First-principles data

* monoclinic Tm2Rh3Ge5 in C2/c, monoclinic, (0 0 1) facet: RPBE adsorption energy of intact CO2 (RPBE) -0.32 eV
* monoclinic Sr3Si2As4 in C2/c, monoclinic, (0 0 1) facet: RPBE adsorption energy of intact CO2 (RPBE) -0.31 eV
* tetragonal TiZnAl2 in P4/mmm, tetragonal, (1 1 1) facet: RPBE adsorption energy of intact CO2 (RPBE) -0.36 eV
* tetragonal Al2GeTe in I-42d, tetragonal, (1 0 2) facet: RPBE adsorption energy of intact CO2 (RPBE) -0.08 eV